Computed values

PBE predicts that a neutral titanium vacancy defect (4-fold site) in rhombohedral Ti₈C₅ (No. 166) (26-atom cell, Ti-rich) (remark: doubtful: it includes the strain energy of another functional's geometry) has a formation energy of 6.10 eV.

PET-OMat-S+D3(BJ) (machine-learned potential) predicts that a neutral magnesium vacancy defect in monoclinic ordered Mg₀.₂₅Cd₀.₂₅Zn₀.₅O (No. 6) (32-atom cell, from the pure elements) has a formation energy of 8.10 eV.

PBE gives a neutral germanium vacancy defect in a sheet of GeSb₂SeTe₃ (28-atom cell, from the pure elements) a formation energy of 1.36 eV.

PET-OMat-S (machine-learned potential) predicts that a neutral sulfur interstitial in monoclinic ZnCd₂SSe₂ (No. 8) (30-atom cell, from the pure elements) has a formation energy of 1.09 eV.

SevenNet-l3i5 (machine-learned potential) gives a neutral oxygen interstitial in orthorhombic MgInAlO₄ (No. 74) (28-atom cell, from the pure elements) a formation energy of 1.29 eV.

SevenNet-0 (machine-learned potential) predicts that neutral titanium on the germanium site (site 3 of 3) in monoclinic ordered TiGe₀.₇₅Si₁.₂₅ (No. 5) (36-atom cell, from the pure elements) has a formation energy of -0.54 eV.

PBEsol predicts that a neutral C vacancy (next to 3 Nb and 1 Si) in NbSiC2 (R3m) (28-atom cell, from the pure elements) has a formation energy of 0.65 eV.

MACE-MPA-0 (machine-learned potential) gives a neutral In vacancy in ScZnInO4 (Imma) (28-atom cell, from the pure elements) a formation energy of 7.16 eV.

MACE-MPA-0 (machine-learned potential) predicts that a neutral W vacancy in NbWS3Te (P3m1) (24-atom cell, from the pure elements) (remark: doubtful: it includes the strain energy of another functional's geometry) has a formation energy of 3.85 eV.

LDA gives a neutral palladium interstitial in rhombohedral RuPdSi₄ (No. 166) (24-atom cell, from the pure elements) (remark: doubtful: it includes the strain energy of another functional's geometry) a formation energy of -0.78 eV.

MACE-MPA-0 (machine-learned potential) predicts that the neutral copper interstitial in monoclinic ordered YSc₀.₅In₀.₅N₂ (No. 12) (32-atom cell, from the pure elements) has a formation energy of 4.01 eV.

LAK gives a neutral titanium vacancy defect in trigonal Hf₂TiN₃ (No. 164) (48-atom cell, from the pure elements) (remark: doubtful: it includes the strain energy of another functional's geometry) a formation energy of 2.22 eV.

PBEsol predicts that a neutral Mg vacancy (site 2 of 2) in Mg2CdZnO4 (P3m1) (32-atom cell, from the pure elements) has a formation energy of 8.51 eV.

LDA predicts that a neutral In vacancy in InGa3N4 (P63mc) (32-atom cell, from the pure elements) (remark: doubtful: it includes the strain energy of another functional's geometry) has a formation energy of 6.40 eV.

MACE-MPA-0 (machine-learned potential) predicts that a neutral sulfur vacancy defect (site 2 of 3) in orthorhombic ordered CdS₀.₈₇₅Se₀.₁₂₅ (No. 65) (32-atom cell, from the pure elements) has a formation energy of 1.56 eV.

PET-OMat-S+D3(BJ) (machine-learned potential) predicts that neutral sulfur on the selenium site in monoclinic SeS₂ (No. 5) (24-atom cell, Se-rich) has a formation energy of -0.05 eV.

SCAN gives a neutral sulfur interstitial in monoclinic ordered CdS₀.₅Se₀.₅ (No. 8) (36-atom cell, from the pure elements) (remark: doubtful: it includes the strain energy of another functional's geometry) a formation energy of 1.13 eV.

LDA gives the neutral oxygen interstitial in trigonal TaWSSe₃ (No. 156) (24-atom cell, from the pure elements) (remark: doubtful: it includes the strain energy of another functional's geometry) a formation energy of -1.84 eV.

rSCAN gives a neutral Si vacancy in Ge7Si (Amm2) (32-atom cell, Si-rich) (remark: doubtful: it includes the strain energy of another functional's geometry) a formation energy of 2.98 eV.

rVV10 predicts that a neutral lead vacancy defect in rhombohedral PbSnSe₂Te (No. 160) (35-atom cell, from the pure elements) has a formation energy of 2.06 eV.

LDA predicts that a neutral selenium vacancy defect in trigonal Mg₃Zn₃S₅Se (No. 156) (48-atom cell, from the pure elements) (remark: doubtful: it includes the strain energy of another functional's geometry) has a formation energy of 3.82 eV.

SevenNet-l3i5 (machine-learned potential) gives neutral arsenic on the antimony site (site 1 of 2) in monoclinic ordered AsSbSe₁.₅Te₁.₅ (No. 8) (30-atom cell, from the pure elements) (remark: doubtful: it includes the strain energy of another functional's geometry) a formation energy of 0.12 eV.

r2SCAN gives a neutral copper vacancy defect in L11 NiCu (No. 166) (32-atom cell, Cu-rich) a formation energy of 1.39 eV.

r2SCAN+D3(BJ) gives a neutral S-on-Mo antisite in TiMoS3Se (P3m1) (24-atom cell, from the pure elements) a formation energy of 5.96 eV.

PBE+D3(BJ) gives a neutral W-on-Nb antisite in NbWS4 (Pmma) (24-atom cell, from the pure elements) a formation energy of 0.62 eV.

LDA gives a neutral germanium vacancy defect in a sheet of GeSb₂S₄ (28-atom cell, from the pure elements) (remark: doubtful: it includes the strain energy of another functional's geometry) a formation energy of 1.34 eV.

MACE-MPA-0 (machine-learned potential) gives a neutral Ge vacancy (next to 4 Si) in SnSi3Ge4 (Amm2) (under -2% of biaxial strain in the (001) plane, 32-atom cell, from the pure elements) a formation energy of 2.53 eV.

r2SCAN+D3(BJ)-ATM predicts that a neutral Si interstitial in FeB-type HfSi (Pnma) (32-atom cell, Hf-rich) has a formation energy of 6.50 eV.

PET-OMat-S (machine-learned potential) gives a neutral silicon vacancy defect (next to 1 Ge and 3 Si) in trigonal ordered Ge₀.₂₅Si₀.₇₅ (No. 156) (72-atom cell, Si-rich) a formation energy of 3.34 eV.

PBE predicts that a neutral arsenic interstitial in trigonal In₆PAs₃Sb₂ (No. 156) (36-atom cell, from the pure elements) (remark: doubtful) has a formation energy of 0.26 eV.

PET-MAD-S 1.6 (machine-learned potential) gives a neutral tantalum vacancy defect in tetragonal Ta₂Si (No. 140) (24-atom cell, Ta-rich) a formation energy of 3.04 eV.

PBEsol gives a neutral H interstitial in Se (P3121) (27-atom cell, from the pure elements) (remark: doubtful) a formation energy of 0.91 eV.